First-principles data

Compound  Symmetry  System  Functional  Remark  Result
Cd4Zn2Se2Te3S  No. 1  -1% biaxial strain in the (100) plane  r2SCAN  without LO-TO splitting  highest zone-center phonon frequency 286 cm⁻¹
CaCu2SiTe4  No. 121  -  PBEsol+U+D4  -  theoretical smallest direct gap 1.594 eV
Hf2Al  I4/mmm  -  r2SCAN  -  density of states within about 0.2 eV of the Fermi level 0.373 states/eV per atom; mean Fermi velocity 6.009 10⁵ m/s; Drude plasma energy (mean over directions) 4.307 eV; Drude plasma energy (in the basal plane) 4.910 eV; Drude plasma energy (along c) 2.729 eV; resistivity times mean free path, ρλ (mean over directions) 17.08 10⁻¹⁶ Ω m²
Nb3Ru  No. 225  -  LDA  -  density of states within about 0.2 eV of the Fermi level 0.532 states/eV per atom; mean Fermi velocity 5.656 10⁵ m/s